At the HSE06 hybrid DFT level, the point defect H(i) in Y6SeO12 (R-3) shows an ε(+/−) − Ev of 2.53 eV and an Ec − ε(+/−) of 1.39 eV.